Calculated properties

| Compound | Symmetry | Case | Theory | Longest distance from Ag to its first shell of neighbours [Å] | Mean transverse strain [%] |
|---|---|---|---|---|---|
| AgCuIr4 | Amm2 | ε_[010] = -2.4%, uniaxial | r²SCAN | 2.786 | 0.671 |